Q: What does rev-vdW-DF2//r2SCAN+rVV10 give for the reaction O-H* + SiCl4 + pyridine → O-SiCl3* + pyridine·HCl (first ligand exchange) on OH-terminated α-cristobalite SiO2(101) with 4.9 OH nm⁻² as single silanols (periodic cell with a 1.63 nm² cross section) (remark: not checked against measurements)?
A: The energy of co-adsorbing both molecules before reaction, negative if bound is -1.31 eV, the energy of reaction ΔE_r (reactants and products both separated) is -0.77 eV, the reaction energy from separated reactants to separated products at the most favorable site found is -0.98 eV, the reaction energy from isolated reactants to adsorbed products (before desorption) is -1.93 eV and the volatile by-product desorption energy is 1.17 eV.